First-principles data

Compound & Symmetry & System & Functional & Remark & Result \\
\hline
In$_8$Te$_3$Se$_4$S & #156 & S$_{Te}$[0] (site 2 of 3), 48-atom cell & HSE06+D3(BJ) & - & calculated maximum gap around the Fermi energy 0.838 eV; calculated electronic gap between occupied and empty levels 0.838 eV \\
Ni$_2$La$_2$Ca & #65 & (110) slab, 12.1 Å film & MS-PBEl & doubtful: it includes the strain energy of another functional's geometry & surface formation energy 0.83 J/m^2 \\
Ni$_2$LaBaAs$_2$ & #164 & (11$\bar{2}$0) slab, 4.1 Å film & r2SCAN & - & average nearest-neighbour interatomic distance 2.485 Å; slab thickness d between the centres of the outermost atoms 2.476 Å; minimum distance between any two atoms 2.253 Å \\
Fe$_2$ZrBa$_3$O$_9$ & #164 & S$_{O}$ (next to 2 Fe), 11.1% S & r2SCAN & - & lattice parameter a 5.822 Å; length of lattice vector c 7.118 Å; average nearest-neighbor distance at the 2-coordinate dopant site 2.317 Å; per-atom volume change ΔV/V$_0$ 7.833 % \\
In$_2$ZnSSe$_3$ & #1 & I$_{Se}$ (site 2 of 3), 1 in 15 & r2SCAN & - & ΔE$_{sub}$ 1.46 eV \\
Sn$_2$ZrHf$_2$S$_{10}$ & #8 & - & r2SCAN+D3(BJ) & - & lattice parameter a 13.38 Å; unit-cell edge length b 3.642 Å; length of lattice vector c 14.12 Å; mass density 4.863 g/cm³; average nearest-neighbour interatomic distance 2.534 Å; angle β between the conventional lattice vectors a and c 92.86 degrees \\
FeHf$_6$Se$_2$ & #157 & V$_{Se}$[0], 27-atom cell, from the pure elements & r2SCAN-L & doubtful: it includes the strain energy of another functional's geometry & defect formation energy 3.87 eV \\
Ir$_4$YSr & #216 & Y$_{Ir}$[0], 24-atom cell & r2SCAN+D3(BJ)+SOC & - & near-Fermi-level density of states (DOS, window half-width ≈ 0.4 eV) 0.703 states/eV per atom \\